Calculated properties

alpha-quartz silicon dioxide, complex of the O vacancy and a Zr dopant on a Si site, charge state +2
functional: r2SCAN
Bader atomic charge at a single O site (distance to defect centre: 3.1 Å): -1.61 e
Bader atomic charge at a single Si site (distance to defect centre: 3.5 Å): 3.23 e
Bader atomic charge at a single Si site (distance to defect centre: 3.9 Å): 3.21 e
Bader atomic charge at a single Si site (distance to defect centre: 4.3 Å): 3.23 e
Bader atomic charge at a single O site (distance to defect centre: 4.6 Å): -1.61 e
Bader atomic charge at a single Si site (distance to defect centre: 4.6 Å): 3.21 e